First-principles data

crystal & space group & method & remark & magnetic moment [μ_B/atom] \\
\hline
Ba₆Sb₃O₂ & C2/m & DFT-r2SCAN & - & 0.0 \\
Hf₂ScSb & I4̄ & r²SCAN+rVV10 & - & 0.0 \\
Ga₂Ti & I4₁/amd & DFT-PBEsol & - & 0.0 \\
RuLi₃O₄ & P2/c & DFT-r2SCAN & - & 0.0 \\
CdAs₄ & P2₁/c & r²SCAN+rVV10 & - & 0.0 \\
GaMg₄Li₃ & R3̄m & DFT-r2SCAN & - & 0.0 \\
Ag16InAl7B8O32 & I-4 & DFT-HSE06 & - & 0.0 \\
SnNiAc & Pnma & DFT-r2SCAN & - & 0.0 \\
Zr26FeP27 & Fm-3m & DFT-PBEsol & - & 0.1 \\
lithium cadmium borate (LiCdBO₃) & P1̄ & r²SCAN+rVV10 & - & 0.0 \\
Ga₅Mg₂ & I4/mmm & DFT-r2SCAN & - & 0.0 \\
LiSnP & R-3m & r²SCAN+rVV10 & - & 0.0 \\
tetragonal Cr₅Si₃ & - & DFT-r2SCAN & - & 0.0 \\
AlLa₂Te & Cmcm & DFT-r2SCAN & the magnetic order is undecided & 0.0 \\
SnNb & Cmcm & DFT-r2SCAN & - & 0.0 \\
AuB26N27 & Cm & r²SCAN+rVV10 & - & 0.0 \\
Zn₈Fe₄NO₃₂P₇ & P1 & r²SCAN+U & the magnetic order is undecided & 0.3 \\
Mg₄EuLa & F4̄3m & r²SCAN+rVV10 & - & 0.0 \\
Zr₈Ge₇MoO₃₂ & I4̄ & DFT-HSE06 & the magnetic order is undecided & 0.0 \\
TiRb₂Te₂Se & P1̄ & r²SCAN+rVV10 & - & 0.0 \\
MnSrSb₂ & P4/nmm & r²SCAN+rVV10 & - & 0.0 \\
barium metaplumbate (BaPbO₃) & Pnma & r²SCAN+rVV10 & - & 0.0 \\
Zn₃TeS₂ & Cmc2₁ & DFT-r2SCAN & - & 0.0 \\
Zr₆O₁₁ & Pmm2 & DFT-r2SCAN & - & 0.0 \\